First-principles data

compound  symmetry  functional  energy of mixing from Cd8SSeTe6 and Hg8SSeTe6 in the Pmm2 structure [meV/atom]
Cd4Hg4SSeTe6  Pmm2  DFT-r2SCAN  4.434